According to r2SCAN on HSE06 geometries, a beryllium substitutional on aluminum complexed with a beryllium substitutional on aluminum in aluminium nitride (charge -1, spin 1/2, about Cs symmetry, nucleus: N with 1 Be at 1.77 Å and 2 Al at 1.88 Å, with the most spin) (remark: in a test radical the isotropic part was over 25% off the all-electron value) has a ¹⁴N Fermi contact hyperfine constant of 43.3 MHz and a ¹⁴N anisotropic hyperfine constant b (A∥ = a + 2b) of 34.9 MHz.
At the PBEsol on HSE06 geometries level, a beryllium substitutional on gallium complexed with a nitrogen monovacancy in gallium mononitride (charge +1, spin 1/2, about C3v symmetry, nucleus: N with 1 Be at 1.71 Å and 3 Ga at 1.94 to 1.97 Å, 3.3 Å from the atom with the most spin, mean of 3 alike) (remark: this charge is never the stable one) shows a ¹⁴N Fermi contact hyperfine constant of 1.72 MHz, a ¹⁴N anisotropic hyperfine constant b (A∥ = a + 2b) of 0.31 MHz, a ¹⁴N quadrupole coupling constant e²qQ/h of -0.86 MHz and a net spin within the atom's Voronoi cell of 0.007 electrons.
At the PBEsol on HSE06 geometries level, B on N's site next to N on B's site in h-BN (P63/mmc) (at the measured lattice, charge +1, spin 1/2, about Cs symmetry, nucleus: N with 1 N at 1.34 Å and 2 B at 1.45 to 1.54 Å, with the most spin) shows a ¹⁴N Fermi contact hyperfine constant of 5.69 MHz, a ¹⁴N anisotropic hyperfine constant b (A∥ = a + 2b) of 14.4 MHz and a net spin within the atom's Voronoi cell of 0.263 electrons.